Simulation summary

With MACE-MPA-0+D3(BJ) (machine-learned potential), we obtain for Li₂TaVO₆ (R-3, #148) a single-crystal elastic constant C44 of 111.0 GPa. With r2SCAN, we obtain for PtNiAl₃ (P3m1, #156) (at a pressure of 8 GPa) a DOS near E_F (about ±0.2 eV) of 0.185 states/eV per atom.